Computed values

Calculations on K2CeAlSi4O12 [C2/c] with r2SCAN+U yield an elastic constant (C46) of 1.3 GPa.

With r2SCAN+U+rVV10, we obtain for MnTl2GeBr6 [R-3, #148] a mean Bader charge (Tl) of 0.74 e, a mean Bader charge (Mn) of 1.35 e, a mean Bader charge (Ge) of 1.04 e and a mean Bader charge (Br) of -0.64 e.

Calculations on C18H48Si4Sn [R3, #146] with r2SCAN+rVV10 yield a formation energy of -0.18 eV per atom.

With r²SCAN, we obtain for the barium technetium hydride BaTcH9 [P63/mmc, #194] a mean Bader charge (Ba) of 1.59 e, a mean Bader charge (Tc) of 1.02 e and a mean Bader charge (H) of -0.29 e.